{"compound": "K4NaLiB2P4", "space_group": "Cm", "system": "at 3 GPa", "method": "SCAN", "me* [m0]": 0.93}
{"compound": "trigonal Ir2SrBa3O9", "space_group": "P-3m1", "method": "PET-OMat-S (machine-learned potential)", "mean atomic volume [Å³ per atom]": 16}
{"compound": "8H-silicon carbide", "system": "(11-20) plane strained biaxially by -2.4%, remaining dimensions unchanged", "method": "DFT (LDA)", "me* [m0]": 0.38, "measured": "unstrained SiC (phase not stated): electron mass 0.6 m_e (mean value)"}
{"compound": "triclinic C14H16Ag2N6O8", "space_group": "P-1", "system": "under 2 GPa", "method": "r²SCAN+D3(BJ)", "remark": "without LO-TO splitting", "maximum zone-center phonon frequency (no LO-TO splitting) [1/cm]": 3242}
{"compound": "cubic GaCoRhTi", "space_group": "F-43m", "method": "DFT (LDA)", "remark": "not the ground state", "net magnetic moment μ [Bohr magnetons per atom]": 0.1}
{"compound": "tetragonal ZnPtC4N4", "space_group": "P42/mcm", "system": "under 3 GPa", "method": "SCAN+rVV10", "me* [m0]": 1.62}
{"compound": "monoclinic ordered YSc0.5Al0.5N2", "space_group": "C2/m", "system": "+1% axial strain in the [010] direction", "method": "SCAN", "calculated Eg^dir [eV]": 1.682}
{"compound": "rhombohedral Zn2HgBe2Se5", "space_group": "R3m", "method": "DFT-HSE06", "calculated Eg^dir [eV]": 1.548}
{"compound": "orthorhombic Pt3Se", "space_group": "Cmcm", "method": "DFT-PBEsol", "mean atomic volume [Å³ per atom]": 16}
{"compound": "paramelaconite (Cu4O3)", "system": "(110) plane strained biaxially by -2.4%, remaining dimensions unchanged", "method": "DFT-PBEsol", "net magnetic moment μ [Bohr magnetons per atom]": 0.1}
{"compound": "orthorhombic Ru3Ti", "space_group": "Imm2", "method": "RPA@r²SCAN", "formation energy from the elements [eV/atom]": -0.2}
{"compound": "YBiO4", "space_group": "I41/amd", "method": "DFT-PBEsol", "frequency of the lowest Γ-point optical mode (negative values denote imaginary frequencies) [1/cm]": -37.06}